DFT results

compound; symmetry; case; theory; remark; ionisation energy [eV]
ordered Cd0.2Zn0.8Se0.6Te0.4; Imm2, #44; (0 1 0) surface, film thickness 8.4 Å; r2SCAN; -; 5.31
Br6CdMn2; -; neutral V_Mn center in a sheet, 36-atom supercell; HSE06; -; 6.67
MgO3Sn2; Pmmn, #59; two-dimensional crystal, 2 layers thick; rVV10; -; 4.51
ordered SnSe1.5Te0.5; Pmn2_1, #31; two-dimensional crystal, thickness 1 layer; HSE12s; doubtful; 5.75
AuI4K; P2_1/c, #14; (0 0 1) surface, film thickness 20.3 Å; vdW-DF-cx; -; 5.17
O6Ru2Zn; P4_2/mnm, #136; (1 0 1) surface, film thickness 8.1 Å; HSE12s; -; 7.40
Na2Li2CaBi2; R-3m; (11-20) surface, 9.9 Å film; PBEsol; -; 3.64
BeS2Se2Zn3; R3m, #160; (11-20) surface, film thickness 7.6 Å; HSE03; -; 6.51
Cs2KInCl6; Fm-3m; (110) surface, 15.4 Å film; mTASK; -; 7.02
ordered In0.5Al1.5NP; P3m1, #156; (11-20) surface, film thickness 7.0 Å; HSE06; -; 5.43
CdK2P2Rb2; R-3m, #166; (11-20) surface, film thickness 14.5 Å; r2SCAN; -; 2.71
KOsF6; R-3; (11-20) surface, 3.8 Å film; HSE06; -; 8.93
InGa4As5; I-4m2; (100) surface, 4.1 Å film; HISS+SOC; -; 5.74
CaGaI3; C2/m, #12; (1 1 0) surface, film thickness 19.4 Å; TASK; -; 6.16
Hg2MgTe3; Imm2, #44; (1 0 0) surface, film thickness 9.2 Å; PBEsol; -; 5.22
alpha-OsP4; -; (0 1 0) surface, film thickness 14.0 Å; PBEsol; -; 5.37